Computed values

(102) Pt₆Si₅ surface [P2₁/m] / DFT-r2SCAN / E_surf: 1.65 J/m²